Relaxed structures from a DFT study of S at the Σ5 (310)[001] symmetric tilt grain boundary in fcc Au

They can include metastable forms and reference structures, such as a clean host or a free molecule. Learned potentials proposed many of the starting structures, and made any amorphous part.

A slab (Au73S), relaxed in r2SCAN with the first 13 atoms held:
74
Lattice="4.1245 6.5214 0 -4.1245 6.5214 0 0 0 36.54" pbc="T T F"
Au -1.081 7.122 14.094
Au 3.123 7.103 14.099
Au 1.027 2.547 14.554
Au 1.032 8.751 14.861
Au -1.549 4.609 15.233
Au -0.486 11.129 15.25
Au 1.041 4.746 16.232
Au -3.088 6.739 16.375
Au -0.86 2.296 16.656
Au -1.196 8.816 16.657
Au 1.034 7.236 17.334
Au -1.137 5.313 17.918
Au 3.206 5.315 17.925
Au -1.027 9.86 6.511
Au -3.128 5.245 7.006
Au 1.083 5.248 6.987
Au -1.02 7.146 7.406
Au 3.106 7.117 7.492
Au 0.932 2.509 7.985
Au 1.157 9.034 7.959
Au -1.011 4.508 8.66
Au -1.043 11.125 8.946
Au -3.023 6.586 9.478
Au 0.981 6.617 9.47
Au -1.027 2.01 10.057
Au -1.017 8.551 10.119
Au 1.072 10.417 10.669
Au 1.004 3.956 10.758
Au -0.977 5.895 11.368
Au 3.015 5.924 11.405
Au -3.107 7.904 11.98
Au 1.028 7.857 12.123
Au -1.064 3.266 12.745
Au -1.005 9.802 12.769
Au -3.094 5.318 13.091
Au 1.009 5.26 13.466
Au 1.031 9.823 18.423
Au 1.034 3.227 18.585
Au -1.053 7.827 19.269
Au 3.116 7.832 19.268
Au -3.089 5.882 19.873
Au 1.034 5.879 19.883
Au -1.039 3.947 20.482
Au -1.02 10.465 20.487
Au 1.03 8.534 21.145
Au 1.037 1.992 21.176
Au -1.048 6.539 21.848
Au 3.117 6.536 21.833
Au 1.024 4.588 22.474
Au 1.043 11.104 22.513
Au -1.038 2.647 23.098
Au -1.017 9.157 23.12
Au 1.032 7.209 23.72
Au -3.115 7.246 23.802
Au 3.103 5.212 24.406
Au -1.038 5.285 24.477
Au 0.966 3.354 25.113
Au 1.103 9.872 25.13
Au -1.182 7.851 25.735
Au 3.108 7.872 25.724
Au 1.104 5.859 26.384
Au -3.15 5.94 26.465
S 0.838 8.205 27.079
Au -1.039 10.457 27.081
Au -1.05 4.306 27.237
Au 0.899 2.103 27.651
Au 3.173 6.423 28.456
Au 0.884 10.916 29.146
Au 1.236 4.554 29.197
Au -1.056 8.955 29.581
Au -1.008 2.876 29.683
Au -1.035 5.937 29.73
Au 1.191 7.467 29.976
Au -3.239 7.433 30.16
